Task: estimate the ωB97M-V/SMD//B3LYP-D4 result for the intermediate on the aqueous pathway for Sn–O bond cleavage by HF plus H3O⁺ in the Sn(OH)–OSnOH cluster representing SnO (3 further explicit waters, etchant at 1 mol/L, its parts already together, a path on which the metal first binds the new group; at this point: with the bond whole and a new group other than water on the metal).
Answer: WBI of the Sn–O bond to the leaving group 0.44, central Sn atomic charge (IAO) 1.17 e, charge of the departing O atom in the intrinsic atomic orbital basis -0.85 e and bond order (Wiberg) of the new Sn–F linkage 0.43